DFT results

Calculations on SrZnAsF (P4/nmm) with r2SCAN meta-GGA yield a static dielectric constant of 15.7.
Calculations on Ho2MgSe4 spinel with r2SCAN and r2SCAN+rVV10 yield a static dielectric constant of 12.5.
With r2SCAN meta-GGA, we obtain for NaErP2S6 (P-1) a static dielectric constant of 9.8.
Calculations on MgHg2Se2S (Cmc21) with r2SCAN and r2SCAN+rVV10 yield a static dielectric constant of 14.1.